At the r2SCAN meta-GGA level, LiNbO3-type zinc metastannate (space group R3c) shows a no of 2.091 and a refractive index nc (E ∥ c) of 2.057.